Calculated properties

With rev-vdW-DF2, we obtain for CH3CH2O on (CH3)3CN-precovered Mo(110) (2.9 (CH3)3CN/nm²) (1.75 nm² surface supercell) a minimum bond length from adsorbed-species oxygen to surface molybdenum of 2.15 Å, an intra-adsorbate C–H bond length of 1.10 Å, an intramolecular C–C bond length of the adsorbed species of 1.51 Å and an intra-adsorbate C–O bond length of 1.45 Å.